[WC] In2Si2O7 (space group C2/m), Hg substituting for In, 1 in 6 (remark: doubtful: it includes the strain energy of another functional's geometry): substitution energy = 4.4 eV
[r2SCAN+rVV10] Fe2TiO5 (space group C2/c), Zr substituting for Ti, 1 in 4: substitution energy = -0.7 eV
[HSE06] La3Pd4Zn4 (space group C2/m), Ge substitutional on Zn, 1 in 12: substitution energy = -0.5 eV
[HSE06] Pt2In3 (space group P-3m1), Mo substituting for In (6-fold site), 1 in 18: substitution energy = 2.4 eV
[PBEsol] YRuP (space group P-62m), Co substitutional on Ru, 1 in 9: substitution energy = 0.4 eV
[HSE06] GeBi2Te4 (space group R-3m), Ag substituting for Bi, 1 in 8 (remark: doubtful: it includes the strain energy of another functional's geometry): substitution energy = 1.4 eV
[PET-MAD-S 1.6 (machine-learned potential)] Y2Cu4AlGe3 (space group C222), Sn substitutional on Ge (5-fold site), 1 in 9: substitution energy = 0.7 eV
[SevenNet-0+D3(BJ) (machine-learned potential)] Mn2CoAl (space group F-43m), Ga substitutional on Co, 1 in 8: substitution energy = 0.0 eV
[HSE06] MgYAu2 (space group Fm-3m), In substituting for Au, 1 in 16: substitution energy = 0.7 eV
[HSE06] Zr2Ti2GeSi (space group P4mm), Al substituting for Si, 1 in 4: substitution energy = 1.7 eV
[MACE-MPA-0 (machine-learned potential)] UPTe (space group I4/mmm), As substitutional on P, 1 in 10: substitution energy = 0.3 eV
[WC] SrB2PtO6 (space group R-3), Ga substitutional on B, 1 in 8 (remark: doubtful: it includes the strain energy of another functional's geometry): substitution energy = 2.5 eV
[BEEF-vdW] Sr3HfV2O9 (space group P-3m1), Bi substitutional on vanadium, 1 in 4 (remark: doubtful: it includes the strain energy of another functional's geometry): substitution energy = 4.8 eV
[AM05] ordered Mg0.125Cd0.5Hg0.375S (space group P3m1), Al substitutional on Hg (site 3 of 3), 1 in 9 (remark: doubtful: it includes the strain energy of another functional's geometry): substitution energy = -1.0 eV
[rVV10] 2H-TaSe2 (space group P63/mmc), Sr substituting for Ta, 1 in 8: substitution energy = 1.2 eV
[PBEsol] L12 Au3Cu, Sn substitutional on Au, 1 in 24: substitution energy = 0.0 eV
[r2SCAN+SOC] Ca3RhZn3 (space group P-1), Ga substituting for Zn (3-fold site), 1 in 12 (remark: doubtful: it includes the strain energy of another functional's geometry): substitution energy = -0.6 eV
[LDA] wurtzite InN, Mn substitutional on In, 1 in 18 (remark: doubtful: it includes the strain energy of another functional's geometry): substitution energy = 0.6 eV
[PBEsol] La2Pd3InGa4 (space group C222), Pb substitutional on Ga (site 1 of 3), 1 in 12: substitution energy = 0.9 eV
[HSE06] Sr3Fe2GaO9 (space group P-3m1), Ni substitutional on Fe, 1 in 6 (remark: doubtful: it includes the strain energy of another functional's geometry): substitution energy = 2.5 eV
[PBEsol] CdZn5S2Se4 (space group P1), In substituting for Zn (site 5 of 5), 1 in 10: substitution energy = 1.3 eV
[r2SCAN+SOC] Zr5Si3 (space group Fmmm), Mo substitutional on Zr (14-fold site), 1 in 20: substitution energy = 0.2 eV
[vdW-DF3-opt1] YPd6Ga4 (space group P-6m2), Zn substitutional on Ga (9-fold site), 1 in 12 (remark: doubtful: it includes the strain energy of another functional's geometry): substitution energy = 0.6 eV
[r2SCAN] SrCu (space group Pnma), La substitutional on Sr (7-fold site), 1 in 16: substitution energy = -0.1 eV